| Formula | Symmetry | Case | Theory | Result | expt. |
|---|---|---|---|---|---|
| SrScZrN3 | Imm2 | - | r²SCAN | atomic volume 15.1 Å3/atom | - |
| Ir2Si3S3 | R-3 | - | r²SCAN | formation energy -0.74 eV/atom | - |
| BaFe2TiO6 | R3m | - | r2SCAN+U | atomic volume 12.3 Å3/atom | - |
| MnGeSi2N5 | C2/m | - | r²SCAN | magnetization M 0.00 μB/atom | - |
| Ag2TeO2 | P21 | - | r2SCAN+rVV10 | volumetric mass density 7.84 g/cm3; energy relative to competing phases 45 meV/atom; cohesive energy of the solid 3.54 eV/atom; total DOS at the Fermi energy 0.11 per eV per atom | - |
| Y3ScP4 | Pm-3m | - | r²SCAN | compression modulus 92 GPa | - |
| beryllium carbide (Be2C) | Fm-3m | - | r2SCAN+rVV10 | volumetric mass density 2.48 g/cm3; energy relative to competing phases -297 meV/atom; cohesive energy of the solid 5.46 eV/atom | density 2.44 g/cm³ (ceramic, true specific gravity), cohesive energy 5.12 eV per atom (cubic, atomization energy from thermochemical data at 298 K) |
| La2Rh3C2 | P1 | - | r²SCAN | atomic volume 16.8 Å3/atom | - |
| Zr4W4Re5 | C2/m | compare: mixture | BEEF-vdW | energy of formation ΔEf at the BEEF-vdW level -0.229 eV/atom; Bayesian error estimate for the energy of formation (BEEF-vdW) 0.041 eV/atom; spread in the energy relative to the mixture of competing phases 12 meV/atom; fraction of ensemble samples in which its formation from the competing phases is energetically favourable 0.00 % | - |
| Y4Mn3Co3Al2 | P-6m2 | - | r²SCAN | rigidity modulus 35 GPa; elastic modulus 91 GPa | - |
| YHfNi2Si2 | P-6m2 | - | r²SCAN | compression modulus 138 GPa | - |
| Mo3CoP4 | Pmn21 | - | r2SCAN+rVV10 | atomic volume 13.6 Å3/atom | - |
| WZn3As4 | P-1 | - | r2SCAN+rVV10 | volumetric mass density 7.75 g/cm3; energy relative to competing phases 94 meV/atom | - |
| NaMn6N9 | P-62m | - | r²SCAN | formation energy -0.10 eV/atom | - |
| Cu3MoO3 | Cmmm | - | r²SCAN | magnetization M 0.00 μB/atom | - |
| Ba3CaGeN4 | P-1 | - | r²SCAN | magnetization M 0.00 μB/atom | - |